formula & symmetry & case & theory & remark & result & experiment \\
\hline
Ta4Co5 & I4/mmm & (100) surface, 16.0 Å film & HSE06 & - & D(E) averaged from about 0.2 eV below to about 0.2 eV above EF 0.561 states/eV per atom & - \\
Mo1 N1 Zr1 & P4/nmm, no. 129 & - & PET-OMAD-S (machine-learned potential) & - & min. optical phonon freq. at Γ (imag. as negative) 142.5 cm⁻¹ & - \\
N4 Ta3 Ti5 & P4mm, no. 99 & W(Ti) (site 1 of 5), 1 in every 20 substituted & WC & doubtful: it includes the strain energy of another functional's geometry & substitutional energy 0.2 eV & - \\
Al1 As4 B1 Ga2 & Cm, no. 8 & (010) slab, 9.6 Å thick film & PBEsol & - & ionization energy 5.0 eV & - \\
Co1 Ga1 Nb1 Rh1 & F4̄3m, no. 216 & (110) slab, 6.4 Å thick film & PBEsol & - & mean nearest-neighbour distance 2.513 Å; film thickness (nucleus to nucleus) 4.444 Å; shortest interatomic distance d_min 2.433 Å & - \\
Mg1 Nb2 S4 & Pnnm, no. 58 & (001) slab, 5.0 Å thick film & HISS & - & ionization energy 5.1 eV & - \\
Hf2SSe3 & - & Te substituting for Se (site 1 of 3) in a sheet, 1 in 18 & rev-vdW-DF2 & - & ionization energy 5.9 eV & - \\
Ni6 W7 & R3̄m, no. 166 & - & r2SCAN+rVV10 & - & D(E) averaged from about 0.4 eV below to about 0.4 eV above EF 0.912 states/eV per atom & - \\
Fe2 Mn4 Ni3 Pt1 & P4mm, no. 99 & - & PBEsol & - & D(E) averaged from about 0.2 eV below to about 0.2 eV above EF 1.145 states/eV per atom; spin polarisation in the vicinity of the Fermi level 43.97 %; arithmetic mean of the Voigt and Reuss shear moduli 61.45 GPa; VRH-averaged elastic modulus E 168.0 GPa; c11 237.6 GPa; c12 216.1 GPa & - \\
Pd4 Pt1 Ta2 & C2/m, no. 12 & (001) slab, 12.6 Å thick film & r2SCAN+SOC & - & E_vac − EF 4.6 eV & - \\
Mn1 Nb2 Ta2 & I4/mmm, no. 139 & V(Ta)⁰, supercell size: 25 atoms & HSE06 & - & D(E) averaged from about 0.4 eV below to about 0.4 eV above EF 0.759 states/eV per atom & - \\
B1 Ga2 Mn1 Ti1 Y2 & Cm, no. 8 & - & r2SCAN & - & magnetization M 0.4 μB per atom & - \\
Ge1 S2 & I4̄2d, no. 122 & Se(S), 1 in every 32 substituted & HSE06 & - & calculated largest Eg near the Fermi energy 3.671 eV; calculated E_gap (HOMO-LUMO) 3.671 eV & undoped Ge1 S2 (amorphous): optical gap 3.2 eV (298 K, approximate) \\
Nb2 O6 Sr1 & C2/m, no. 12 & N(O) (site 1 of 3), 1 in every 18 substituted & GW (G0W0@r2SCAN) & - & calculated E_gap (HOMO-LUMO) 2.420 eV & - \\
BaNiSn & P213 & (001) surface, 10.3 Å film & HSE06 & - & E_vac − EF 3.0 eV & - \\
Sc3 Se1 Si1 & P2₁/m, no. 11 & - & PET-MAD-S 1.6 (machine-learned potential) & - & atomic volume 22 A^3/atom & - \\